{"compound": "Sn5Te4", "space_group": "P3m1", "method": "r2SCAN+rVV10", "E_form [eV per atom]": -0.2}
{"compound": "CrSnSeO4", "space_group": "R-3m, No. 166", "method": "r2SCAN+U+rVV10", "E_form [eV per atom]": -1.5}
{"compound": "Tl2HgSnTe4", "space_group": "I-42m", "method": "r2SCAN+rVV10", "E_form [eV per atom]": -0.3}
{"compound": "Zr8O10N2Se3", "space_group": "R-3m, No. 166", "method": "r2SCAN+rVV10", "E_form [eV per atom]": -3.1}